formula; space group; method; formation energy [eV per atom]
monoclinic CuNbTe2; P21/m; optB86b-vdW; -0.3
tetragonal Al4MnSe8Zn; P-4; r2SCAN+rVV10; -1.0